scalar-relativistic r2SCAN predicts that a neutral O atom interacting with a neutral Cr atom in vacuum (lowest electronic state found, spin-unrestricted) has a difference between the numbers of majority- and minority-spin electrons at 0.4 Å of 0.00, a difference between the numbers of majority- and minority-spin electrons at 0.45 Å of 0.00, a difference between the numbers of majority- and minority-spin electrons at 0.5 Å of 2, a difference between the numbers of majority- and minority-spin electrons at 0.6 Å of 2, a difference between the numbers of majority- and minority-spin electrons at 0.7 Å of 2 and a difference between the numbers of majority- and minority-spin electrons at 0.8 Å of 2.